DFT results

Q: What does r2SCAN+rVV10 give for the reaction O-InMe2* + O → O-InMe(CH2)* + OH (hydrogen abstraction by a radical; following O-H* + InMe3 → O-InMe2* + CH4; the grafted In is bonded to one O and one OH of the surface) on α-cristobalite SiO2(101) with 4.9 single silanols per nm² (1.63 nm² cell)?
A: The O-H distance at the transition state (a bond that the reaction forms) is 1.33 Å, the C-H distance at the transition state (a bond that the reaction breaks) is 1.22 Å and the lower bound on the transition state's imaginary frequency is 319 cm-1.

Q: What does r2SCAN+rVV10 give for the reaction CF3COOH → C2OF3* + O* + H* (in which further bonds part too) on bare W(110) slab (1.13 nm² cell)?
A: The O-H distance at the transition state (a bond that the reaction breaks) is 1.25 Å, the lower bound on the transition state's imaginary frequency is 1428 cm-1 and the zero-point correction to the transition-state energy (relative to the separated reactants) is -0.21 eV.